Calculations on Ti(NH2)Br on the N/Ti-terminated (100) surface of TiN with rev-vdW-DF2 yield a shortest Ti–N bond length between adsorbate and surface of 1.88 Å, a shortest adsorbate-surface Ti-Ti bond length of 2.89 Å, a shortest Br–Ti bond length between adsorbate and surface of 2.86 Å, a shortest N–Ti bond length between adsorbate and surface of 2.24 Å, a d(Ti–Br) in the adsorbate of 2.46 Å and a d(Ti–N) in the adsorbate of 2.01 Å.